Simulation summary

We ran r2SCAN on CdZn2S3 [Cc, #9] and found that its volume is 21 Å³ per atom.